DFT results

- TaNi3 (Pmmn), at 600 K: DFT-r2SCAN (remark: metallic, and in good metals electrons carry most of the heat; the lattice part leaves out scattering by electrons, so may be too high) lattice thermal conductivity κ_L 4.6 W/(m K), monoisotopic lattice thermal conductivity 4.7 W/(m K), lattice thermal conductivity at a grain size of 100 nm 3.8 W/(m K), lattice thermal diffusivity 1.4 mm²/s, heat capacity at constant volume (C_v) 3.39 MJ/(m³ K), heat-capacity-weighted mean anharmonic linewidth relative to frequency (%) 1.7
- rubidium calcium bromide (RbCaBr3) (Pnma, No. 62), for T = 300 K: r2SCAN+rVV10 lattice thermal conductivity κ_L 0.65 W/(m K), monoisotopic lattice thermal conductivity 0.66 W/(m K), lattice thermal conductivity at a grain size of 100 nm 0.62 W/(m K), lattice thermal diffusivity 0.55 mm²/s, heat capacity at constant volume (C_v) 1.18 MJ/(m³ K), heat-capacity-weighted mean anharmonic linewidth relative to frequency (%) 6.9
- CoCrS2 (P-4m2), at 600 K: r2SCAN+rVV10 (remark: metallic, and in good metals electrons carry most of the heat; the lattice part leaves out scattering by electrons, so may be too high) phonon thermal conductivity along the a axis 14 W/(m K), phonon thermal conductivity along b 14 W/(m K), c-axis lattice thermal conductivity 1.4 W/(m K)
- DySe2Tl (R-3m, No. 166), for T = 300 K: r2SCAN+rVV10 phonon thermal conductivity along the a axis 1.7 W/(m K), phonon thermal conductivity along b 1.7 W/(m K), c-axis lattice thermal conductivity 1.3 W/(m K)